DFT results

Calculations on an O atom (neighbours Zn at 1.98 Å (which has 4 O), In at 2.04 Å (5 O), Zn at 2.10 Å (4 O), Zn at 2.11 Å (4 O); 2.33 Å from the defect) at interstitial H (charge 0; as H on metal; nearest metals Zn at 1.7 Å, Ga at 2.4 Å, Zn at 2.5 Å, Ga at 2.8 Å and In at 3.0 Å) in a-InGaZnO4 (cooling rate 270 K/ps) with HSE06 on r2SCAN geometries (remark: a learned potential made the glass; the structure isn't a minimum in HSE06; this form is never the stable one in HSE06) yield a net s spin on the atom (in its PAW sphere) of 0.006 electrons and a net p spin on the atom (in its PAW sphere) of 0.117 electrons.